| crystal | symmetry | theory | electron-phonon coupling λ, with spin-orbit coupling |
|---|---|---|---|
| ZrNbPt6 | P4/mmm | linear response in PBEsol, with spin-orbit coupling | 0.34 |
| trigonal lead lanthanum chloride Pb2La4Cl3 | P-3m1 | linear response in PBEsol, with spin-orbit coupling | 0.43 |